DFT results

## monoclinic Ca₂Si₃O₈ in C2/m
hybrid DFT (HSE06) results
calculated band gap: 6.31 eV

## tetragonal FeNi₂Al₄ in I4/mmm
DFT-PBEsol results
net magnetic moment: 0.08 μB per atom

## tetragonal Pb₆Mg₂TeSSe₆ in I4mm
SevenNet-0 (machine-learned potential) results
formation energy: -0.66 eV per atom

## K2BaIrO4 in I-4m2, -2% biaxial strain in the (001) plane
optB88-vdW results
net magnetic moment: 0.00 μB per atom